{"compound": "Cl12 Mn1 Sc7", "space_group": "R-3", "method": "r2SCAN", "energy of formation [eV per atom]": -1.99}